Computed values

| Crystal | Symmetry | Case | Functional | Remark | Result |
|---|---|---|---|---|---|
| magnesium zinc oxide MgZnO2 | #26 | W_Zn, alloy with an ordered atomic arrangement | G₀W₀@r2SCAN + r2SCAN relaxation energies | spin-orbit coupling matters here, and is left out; less sure for a partly filled d or f shell; an unsure finite-size correction; the host's gap may be too narrow; not converged with the cell's size; not checked against measurements | (4+/3+) thermodynamic transition level above the valence band edge 1.38 eV |
| bare C54-TiSi2(001) | - | recoil ejection of Si from the surface, kick along the outward normal to the Si atom, which has 4 Si-Ti and 3 Si-Si bonds to the surface and is outermost, 1.57 nm² cell at 0 K, one trajectory after a recoil of 5.949 eV | r2SCAN molecular dynamics | - | maximum restoring force F_max on Si 2.32 eV/Å; Si rise at F_max 2.31 angstrom; polar ejection angle θ as the Si clears the surface 44 degrees; in-plane kinetic energy of Si on leaving the surface 0.21 eV; total kinetic energy of the slab atoms at the moment the Si comes clear 0.33 eV; maximum atomic displacement in the slab as the Si atom clears the surface 0.26 angstrom |
| AlSb (F-43m) at a substitutional C doping level of 2.7×10²⁰ cm⁻³ (Sb-site dopant fraction x = 1.56%) | - | periodic doping, neutral charge state, lattice vectors held at pristine r2SCAN+rVV10 values, SOC off | TASK on r2SCAN geometries | not checked against measurements | folding-corrected band slope dE/dk at the Fermi surface relative to the undoped band's 0.98; retained spectral weight (unfolded band, Fermi surface) 95 %; carbon admixture in the band at the Fermi energy 0.4 %; band weight on replaced host atom (undoped, at FS) 1.4 % |
| adsorbate-free Mo (110) facet | - | O atom (bonded to H and C, and to 2 Mo of the surface) of intact adsorbed tBuOH, 0.89 nm⁻² coverage | r2SCAN+rVV10 | - | bond length d(O-H) 0.98 angstrom; bond length d(O-C) 1.51 angstrom; shortest O–Mo bond length to the surface 2.36 angstrom; longest O–Mo(surf) bond length 2.40 angstrom; Δz above the uppermost heavy atom of the adsorbate-free surface 2.0 angstrom |
| fluorinated monoclinic HfO2(-111), with 18.3 F per nm² | - | Co atom (bonded to 7 C) of intact adsorbed CoCp(CO)2, coverage 0.76 per nm² | r2SCAN on r2SCAN+rVV10 geometries | the surface is metastable, as it has a lower form; a bond of the surface opens | ground-state QTAIM charge of Co 0.61 e; Bader charge of Co with the core hole (hole charge included) 0.48 e; gain in QTAIM electron population of the adsorbate due to the core hole (exaggerates the charge transfer) 0.08 |
| β-phase Si3N4 (0001) surface with areal densities of 6.0 NH2/nm² and 6.0 NH/nm² | - | band of the rock of NH2 bonded to two Si (one mode per cell) at the reacting site after the step N-MoF5* + N2H4 → N-MoF4(NHNH2)* + HF (earlier: MoF6 binds at N-H and loses F as HF; one surface proton had also moved), 1.5 nm² surface cell | DFT (PBEsol) | not checked against measurements; the product may have lower forms; less sure, as it couples to atoms that were held | absolute IR intensity A per cell (E-field perpendicular to the surface) 9.0 km/mol |
| cubic BN | - | V_N, N↑ − N↓ equivalent to 0 μB at q = +3 and 1 μB at q = +2 | HISS | such values missed their lab check | photon energy of vertical emission on electron capture at charge +3, if radiative 4.68 eV; E_abs for electron photoemission to the conduction band from q = +2 (vertical) 6.65 eV; vertical valence-band-to-defect transition energy, initial charge +3 1.98 eV |
| Cl-adsorbed Co(0001) (θ = 19.0 Cl/nm², initially adsorbate-free surface) | - | 0.63 nm² supercell | rev-vdW-DF2//r2SCAN+rVV10 | a lower structure may exist; a rebuilt layer, which a real surface needn't reach; r2SCAN+rVV10 missed its lab check on level shifts | E_vac − E_F 6.08 eV; change in work function from the unmodified surface 0.85 eV |